Calculated properties

| crystal | space group | case | method | remark | result |
|---|---|---|---|---|---|
| gaseous RuO4 | - | N2 bath gas at 100 Pa, reactant at 10 Pa | unimolecular rate theory on r2SCAN-D4//PBE0-D3(BJ) | the same calculation in ωB97M-V missed its lab check on main-group rates; faster routes may be missing; the fastest channel needs a change of spin, so may be far slower | common logarithm of the upper bound to the total one-step unimolecular thermal decomposition rate in s⁻¹ at 100 °C -46.4; common logarithm of the upper bound to the total one-step unimolecular thermal decomposition rate in s⁻¹ at 200 °C -33.4; common logarithm of the upper bound to the total one-step unimolecular thermal decomposition rate in s⁻¹ at 300 °C -25.0; common logarithm of the upper bound to the total one-step unimolecular thermal decomposition rate in s⁻¹ at 400 °C -19.3 |
| polar orthorhombic (Pca21) ZrO2 with Ti on 6.25% of the cation sites | - | (001) film at -2% biaxial strain, one quasi-random Zr30Ti2O64 cell, lowest unconstrained path found for polarization reversal in 32 formula units | LDA | not checked against measurements; the path passes a structure below both polar states | energy barrier to polarisation reversal, ΔEb 27.2 meV per formula unit |
| aluminium nitride | - | N antisite on the Al site, charge +2, C3v symmetry, atom: the defect's N, with 4 N as neighbours | RPBE at r2SCAN's lattice | - | highest single-atom vibrational wavenumber with all other atoms frozen 628 cm^-1 |
| AlCu3 | Pmmn | O interstitial, axes labelled so that a is shorter than b | RPBE | not checked against measurements | formation energy above that of the most favorable O site, at the Cu-rich extreme where the formation energy of a native defect falls to zero 0.00 eV; formation energy above that of the most favorable O site, at the Al-rich extreme where the formation energy of a native defect falls to zero 0.14 eV; defect formation energy relative to the lowest-energy O site, with chemical potentials halfway between their extremes 0.06 eV |
| gaseous Ti(vinyl)Cl3 | - | name: trichloro(vinyl)titanium | ωB97M-V//ωB97X-D3(BJ) | - | C 2p character of the orbital vacated on vertical ionization 83 %; Cl 3p character of the orbital vacated on vertical ionization 11 %; share of the vertical-ionization hole orbital not accounted for by the isolated atoms' occupied shells 4 %; rms radius of the orbital vacated by ionization without geometry relaxation 1.7 angstrom |
| hydroxylated α-Al2O3(0001) (15.3 nm⁻² bridging OH) with 15.3 nm⁻² of the OH exchanged for Cl | - | reaction OH(surface) + HCl(g) → Cl(surface) + H2O(g), cell area 1.37 nm² | (RPA+rSE)@PBEsol//r2SCAN+rVV10 | not checked against measurements; a rebuilt layer, which a real surface needn't reach | mean differential reaction energy over the range from zero to this coverage 0.64 eV |
| O-deficient t-ZrO2 (P42/nmc) with 1.56% of O sites vacant and uncompensated | - | epitaxially constrained to the polar phase's +2% biaxially strained (001) plane, in its own most stable orientation, Zr32O63 cell | r2SCAN+rVV10 | the tetragonal cell is distorted, and is tetragonal only on average | V per cation 35.22 Å3; mean biaxial stress (tension positive) 0.5 GPa |
| substrate-free ZrO2 film with a thickness of 8 cation layers, cut parallel to the (101) plane of the polar Pca21 crystal | - | polar c direction, ε∥ = +3% (biaxial), each 39 Å² cell carrying 1 extra OH⁻ on its positive surface and 1 extra H⁺ on its negative surface | HSE06 on r2SCAN+rVV10 geometries | not checked against measurements; sensitive to the arrangement of H; the k-mesh can miss a band edge | IP of the P+ surface 7.80 eV; ionization potential (IP) of the negative polar face 6.02 eV; χ (P⁺ surface) 3.36 eV; electron affinity (negative polarization face) 1.59 eV; calculated band gap Eg (counting any surface states) 4.43 eV |
| hafnium zirconate | Cmmm | Na at the Zr position | HSE06 | the host's gap may be too narrow | E(+/0) - E_VBM 0.53 eV; E_CBM - E(+/0) 4.79 eV; E(0/3-) - E_VBM 1.06 eV; E_CBM - E(0/3-) 4.25 eV |
| elemental silicon | - | N interstitial adjacent to an O interstitial, charge 0, spin 1/2, about Cs symmetry, nucleus: O with 2 Si at 1.64 to 1.66 Å, part of the defect, 2.87 Å from the atom with the most spin | HSE06 | this charge is never the stable one | isotropic hyperfine interaction with the oxygen-17 nucleus -13.6 MHz; anisotropic part b of the ¹⁷O hyperfine interaction (A∥ = a_iso + 2b) -0.30 MHz; ¹⁷O nuclear quadrupole coupling e²Qq/h -4.98 MHz; EFG asymmetry (Vxx − Vyy)/Vzz 0.55; Voronoi atomic spin population ρ 0.015 electrons; s-projected spin magnetization within the atom's PAW sphere 0.001 electrons |
| adlayer of CoCp on Co/Si-terminated CoSi(100) | - | A = 1.56 nm² | RPBE//rev-vdW-DF2 | not checked against measurements | average formation energy per adsorbed species at 0.6 per square nanometre, referred to solid cobalt and the gases CH4 and H2 5.62 eV; average formation energy per adsorbed species at 1.9 per square nanometre, referred to solid cobalt and the gases CH4 and H2 5.76 eV; average formation energy per adsorbed species at 2.6 per square nanometre, referred to solid cobalt and the gases CH4 and H2 5.82 eV; average formation energy per adsorbed species at 3.2 per square nanometre, referred to solid cobalt and the gases CH4 and H2 6.40 eV; average formation energy per adsorbed species at 3.8 per square nanometre, referred to solid cobalt and the gases CH4 and H2 6.79 eV |
| gaseous GaBr3(OMe2)⁺ | - | doublet, cation of: tribromo(dimethyl ether)gallium | ωB97X-D3(BJ) | - | zero-point vibrational energy (ZPVE) 2.326 eV |